Simulation summary

At the DFT (r2SCAN) level, tetragonal Li₁₀Pd₂O₇ (space group I-4m2) shows a total magnetic moment per atom of 0.00 μB/atom.